amorphous In$_{33.3}$Zn$_{5.3}$Sn$_2$O$_{59.3}$ / r2SCAN with HSE06's shift (remark: a learned potential made the glass) / refractive index at a wavelength of 633 nm: 2.157